{"compound": "Ge7S2Se3Te2", "space_group": "Cm", "system": "neutral S-on-Te antisite (site 2 of 2), 42-atom cell", "method": "r²SCAN", "average nearest-neighbor outward relaxation at the defect site [angstrom]": -0.086, "maximum atomic displacement in the host lattice [angstrom]": 0.254}
{"compound": "Y2HfO5", "space_group": "C2/c", "system": "neutral V_O (site 3 of 3), 32-atom simulation cell", "method": "HSE06", "average nearest-neighbor outward relaxation at the defect site [angstrom]": 0.017, "maximum atomic displacement in the host lattice [angstrom]": 0.053}
{"compound": "Ta3Ir5", "space_group": "Cmmm", "system": "neutral V_Ta (next to 8 Ir and 4 Ta), 32-atom simulation cell", "method": "r²SCAN", "average nearest-neighbor outward relaxation at the defect site [angstrom]": -0.062, "maximum atomic displacement in the host lattice [angstrom]": 0.143}
{"compound": "Pb4S2SeTe", "space_group": "Pm", "system": "neutral V_Pb (next to 1 S, 4 Se and 1 Te), 32-atom simulation cell", "method": "r²SCAN+rVV10", "average nearest-neighbor outward relaxation at the defect site [angstrom]": 0.018, "maximum atomic displacement in the host lattice [angstrom]": 0.234}
{"compound": "Pd5Ag2Bi", "space_group": "C2/m", "system": "neutral Ag vacancy, 32-atom cell", "method": "r²SCAN", "average nearest-neighbor outward relaxation at the defect site [angstrom]": -0.034, "maximum atomic displacement in the host lattice [angstrom]": 0.045}
{"compound": "MgIn5Se8", "space_group": "I-4m2", "system": "neutral In vacancy (6-fold site), 28-atom cell", "method": "r²SCAN", "average nearest-neighbor outward relaxation at the defect site [angstrom]": -0.043, "maximum atomic displacement in the host lattice [angstrom]": 0.247}
{"compound": "Ti4P3", "space_group": "I-43d", "system": "neutral P vacancy, 28-atom cell", "method": "r²SCAN", "average nearest-neighbor outward relaxation at the defect site [angstrom]": 0.076, "maximum atomic displacement in the host lattice [angstrom]": 0.121}
{"compound": "MnPd6In", "space_group": "P4/mmm", "system": "neutral Pd_In, 32-atom simulation cell", "method": "r²SCAN", "average nearest-neighbor outward relaxation at the defect site [angstrom]": -0.017, "maximum atomic displacement in the host lattice [angstrom]": 0.019}
{"compound": "TiFe4Au", "space_group": "F-43m", "system": "neutral Ti vacancy, 24-atom cell", "method": "PBEsol", "remark": "doubtful", "average nearest-neighbor outward relaxation at the defect site [angstrom]": -0.009, "maximum atomic displacement in the host lattice [angstrom]": 0.042}
{"compound": "Sc9HfAl2", "space_group": "P4/mmm", "system": "neutral V_Sc (site 4 of 4), 24-atom simulation cell", "method": "r²SCAN", "average nearest-neighbor outward relaxation at the defect site [angstrom]": -0.009, "maximum atomic displacement in the host lattice [angstrom]": 0.224}
{"compound": "C15b-type YbCu4In", "system": "neutral In_Yb, 24-atom simulation cell", "method": "r²SCAN", "average nearest-neighbor outward relaxation at the defect site [angstrom]": -0.024, "maximum atomic displacement in the host lattice [angstrom]": 0.038}
{"compound": "tetragonal BaTiO3", "space_group": "P4mm", "system": "neutral V_O (next to 2 Ti), 40-atom simulation cell", "method": "PBEsol", "average nearest-neighbor outward relaxation at the defect site [angstrom]": 0.222, "maximum atomic displacement in the host lattice [angstrom]": 0.260}